Computed values

We ran DFT (LDA) on Ti8Ir2Ga(110) surface (space group C2/m) (8.2 Å thick layer) and found that its vacuum work function is 3.03 eV.
We ran DFT-r2SCAN on Zr2TaFe(110) surface (space group P4mm) (6.6 Å thick layer) and found that its vacuum work function is 4.00 eV.